First-principles data

Within PBEsol ΔSCF on r2SCAN+rVV10 geometries, a Mn atom (in C5H5Mn; bonded to 5 C, and to Si of the surface) of the adsorbed product of the step Si-H* + MnCp2 → Si-Mn(C5H5)* + CpH on Si(100)-(2×1):H with H–Si–Si–H dimers (θ = 0.85 nm⁻²) (remark: its lab check passed, but had no case like this; its calibration, in a metal, may not carry over; the product may have lower forms; less sure, as electrons probably drifted into a level that the hole pulls down; about the mean of a spin-split line; less sure for a transition metal in a compound) is found to have a Mn 2p3/2 core-level binding energy (CLBE, from the surface's pre-adsorption vacuum level, aligned to one measured peak) of 645.13 eV.